Simulation summary

Formula & Symmetry & System & Theory & Result & experiment \\
\hline
tetragonal PbCaTi$_2$O$_6$ & No. 123 & P = 1.5 GPa & PBE & cell volume per atom 12.0 A^3/atom & - \\
33R-carborundum & - & +3% uniaxial strain parallel to [11-20] & r2SCAN & unit-cell edge length c 82.89 Å; ρ$_{calc}$ 3.157 g/cc; mean distance to the closest neighbouring atom 1.886 Å; minimum first-shell coordination distance d$_{min}$ of C 1.886 Å; maximum distance from C to its first-shell neighbors 1.912 Å; ⟨ε$_⊥$⟩ -0.415 % & unstrained SiC (33R, R3m): a = 3.08, c = 83.1 Å; unstrained SiC (4-layer polytype, P63mc): density 3.2 g/cm³ (ceramic, sintered, mixed 4H/6H, powder with 1.69 wt% O) \\